| Formula | Case | Method | Remark | Shortest O-Ga bond length between adsorbate and surface [angstrom] | H-bond distance (shortest), adsorbate O-H donor, H···O acceptor [angstrom] | Largest change in O-H bond length on adsorption [angstrom] |
|---|---|---|---|---|---|---|
| OH adsorbed on GaAs(110), with one OH on each top Ga and one H on each top As | intact molecule, surface coverage 0.74 nm^-2 | r2SCAN+rVV10 | the surface is metastable, as it has a lower form; at best metastable, as a reacted form is lower in r2SCAN+rVV10; a bond of the surface opens | 1.85 | 1.85 | 0.011 |